{"compound": "the first transition state in the aqueous cleavage of the Si-As bond of SiH2(OH)-AsH2 (a cluster model of arsenic-doped silicon) by water (helped by H3PO4)", "system": "3 further explicit waters, etchant at 1 mol/L, direct path with no adduct; at this point: H transfer", "method": "B3LYP-D4/C-PCM", "Si–As(leaving group) distance [Å]": 2.390, "imaginary frequency magnitude [cm⁻¹]": 736}